## C54 titanium digermanide
r2SCAN results
formation enthalpy: -0.39 eV atom⁻¹

## Th2Y2O7 in R-3m, no. 166
r2SCAN results
formation enthalpy: -3.98 eV atom⁻¹